Calculated properties

| compound | symmetry | case | method | result |
|---|---|---|---|---|
| SnSSe | C2/m | sheet, 2 layers | PBE+D3(BJ) | VBM depth below vacuum 6.1 eV |
| Cu2Co | I4/mmm, No. 139 | - | PBE | volume 12 Å^3/atom |